Simulation summary

Compound & Space group & System & Functional & Mean density of states in a window of roughly ±0.4 eV centred on E$_F$ [states/eV per atom] \\
\hline
Hf2TiSi2 & P4/mbm & neutral Si vacancy, 30-atom cell & rev-vdW-DF2 & 0.879 \\
Sr$_2$Au$_3$AgAl$_4$ & C222 & Cd replacing Al (site 3 of 3), sublattice concentration 1/12 & LDA & 0.482 \\
Ru$_3$Pt$_4$NiAl$_4$ & Cm & Cu replacing Pt (next to 3 Al and 5 Ru), sublattice concentration 1/12 & optB88-vdW & 0.724 \\
Ru$_3$PtNi$_3$Ge$_4$ & P3m1 & neutral Ni vacancy (site 3 of 3), 33 atoms/cell & r²SCAN & 0.708 \\
CoSi & P2$_1$/c & - & r²SCAN & 0.207 \\
Ni6In2N & P4/mmm & neutral H interstitial, 36-atom cell & MS-PBEl & 0.687 \\
Y$_2$Au$_2$In & P4/mbm & neutral Au vacancy, 30 atoms/cell & r²SCAN & 0.589 \\
NbGe2 & P6422 & - & PBEsol & 0.356 \\